First-principles data

Compound  Space group  Functional  ΔH_mix relative to GaAs (P63mc) and GaP (P63mc) [meV atom⁻¹]
Ga2AsP  Cm  optB88-vdW  7.712